Computed values

TASK gives hydrogen interstitial close to the amorphous Y2O3/amorphous SiO2 interface (depth 5.6 Å in amorphous Y2O3 measured from interface 2, bonds to 1 O and 1 Y in the +1 charge state and to 4 Y in the -2 state) (remark: one site in one model; a metastable level in HSE06; the glass itself may hold the carrier; the H stays a proton, with its electrons on the stack's own atoms; its depth differs with its charge; the same calculation in HSE06 missed its lab check) a transition level above valence band of amorphous Y2O3 (0/-1) of 0.89 eV.